Computed values

HSE06 hybrid DFT predicts that a (10-10)-oriented film of Zr3RhCo2Ga3 (about 12 Å thick (on the ordered crystal's own axes), with Ni for the outermost Co) has a DOS near E_F (about ±0.2 eV) of 0.525 states/eV per atom. HSE06+D3(BJ) gives a nanosheet of NbW4S10 (No. 8) (2 layers) a DOS near E_F (about ±0.2 eV) of 0.189 states/eV per atom. DFT (PBEsol) predicts that TiTa4Mo5 (No. 123) has a DOS near E_F (about ±0.2 eV) of 0.862 states/eV per atom. HISS+SOC gives the (0001) surface of Ir2CoAl4 (R-3m) (6.6 Å film) a DOS near E_F (about ±0.2 eV) of 0.361 states/eV per atom. DFT-LDA predicts that a (110)-oriented YAgCu surface (No. 107) (12.5 Å film) has a DOS near E_F (about ±0.2 eV) of 0.592 states/eV per atom. r2SCAN meta-GGA predicts that a (001)-oriented Hf2CrN3 surface (No. 139) (19.7 Å film) has a DOS near E_F (about ±0.2 eV) of 0.257 states/eV per atom, a spin polarisation near the Fermi level of 8.96 % and a highest spin magnetic moment among all atomic sites of 2.850 μB. SG4 gives the (10-11) surface of Ti (P6/mmm) (6.8 Å film) a DOS near E_F (about ±0.2 eV) of 1.850 states/eV per atom. HSE06 hybrid DFT predicts that Hf4ZrC2N3 (C2/m) has a DOS near E_F (about ±0.2 eV) of 0.193 states/eV per atom. PBEsol+SOC gives a (100)-oriented MgInAl surface (No. 129) (10.8 Å film) a DOS near E_F (about ±0.2 eV) of 0.529 states/eV per atom. optB88-vdW predicts that a sheet of Nb3Se2 (I4/mmm) (2 layers) has a DOS near E_F (about ±0.2 eV) of 0.376 states/eV per atom. HSE06 hybrid DFT gives a (11-20)-oriented RhNiCu2 surface (No. 166) (7.7 Å film) a DOS near E_F (about ±0.2 eV) of 0.241 states/eV per atom, a spin polarisation near the Fermi level of 11.70 % and a highest spin magnetic moment among all atomic sites of 1.015 μB. OFR2 predicts that Sb2CrS6 (No. 12) has a DOS near E_F (about ±0.2 eV) of 0.339 states/eV per atom, a spin polarisation near the Fermi level of -25.90 % and a highest spin magnetic moment among all atomic sites of 2.736 μB. r2SCAN+rVV10 gives marcasite-type NiSe2 (No. 58) a DOS near E_F (about ±0.2 eV) of 0.595 states/eV per atom. N12 predicts that a (110) film of Au5CuBi4 (about 12 Å thick, with As for the outermost Bi) has a DOS near E_F (about ±0.2 eV) of 0.493 states/eV per atom. HSE06 hybrid DFT predicts that the (100) surface of Pt4Cu3Al (C2/m) (7.9 Å film) (remark: doubtful) has a DOS near E_F (about ±0.2 eV) of 0.416 states/eV per atom. r2SCAN+SOC gives a (110)-oriented rock-salt InAs surface (No. 225) (12.0 Å film) a DOS near E_F (about ±0.2 eV) of 0.465 states/eV per atom. DFT (PBEsol) predicts that a (11-20)-oriented Sc2SnN surface (No. 166) (9.8 Å film) has a DOS near E_F (about ±0.2 eV) of 0.494 states/eV per atom. HISS gives Mn3Ga2Al2 (No. 12) a DOS near E_F (about ±0.2 eV) of 0.323 states/eV per atom, a spin polarisation near the Fermi level of -24.99 % and a highest spin magnetic moment among all atomic sites of 3.953 μB. HSE06 hybrid DFT predicts that La2Sc2Bi2P (No. 139) has a DOS near E_F (about ±0.2 eV) of 0.647 states/eV per atom. DFT (PBEsol) predicts that a (001)-oriented LaAu surface (No. 62) (5.9 Å film) has a DOS near E_F (about ±0.2 eV) of 1.457 states/eV per atom. mTASK predicts that the (100) surface of Y5Bi4Se (I4/m) (19.4 Å film) (remark: doubtful) has a DOS near E_F (about ±0.2 eV) of 0.251 states/eV per atom. DFT-LDA predicts that Y2SiS (No. 141) has a DOS near E_F (about ±0.2 eV) of 0.235 states/eV per atom. rVV10 gives the (100) surface of Ta4W (I4/m) (10.9 Å film) a DOS near E_F (about ±0.2 eV) of 1.050 states/eV per atom. r2SCAN meta-GGA gives TaCo2B4 (Immm) a DOS near E_F (about ±0.2 eV) of 0.259 states/eV per atom.